{"compound": "In₃Te", "space_group": "P4/mmm, no. 123", "method": "r2SCAN+rVV10", "plasma frequency [eV]": 5.40, "rms Fermi velocity [×10⁵ m/s]": 10.1, "resistivity times mean free path [×10⁻¹⁶ Ω m²]": 18.8, "lowest plasma frequency [eV]": 3.44, "highest plasma frequency [eV]": 6.15, "resistivity times mean free path along best axis [×10⁻¹⁶ Ω m²]": 14.9}
{"compound": "Pd5CuZn2", "space_group": "Pbam", "method": "r²SCAN", "plasma frequency [eV]": 4.04, "rms Fermi velocity [×10⁵ m/s]": 4.76, "resistivity times mean free path [×10⁻¹⁶ Ω m²]": 16.0, "lowest plasma frequency [eV]": 3.29, "highest plasma frequency [eV]": 4.44, "resistivity times mean free path along best axis [×10⁻¹⁶ Ω m²]": 13.7}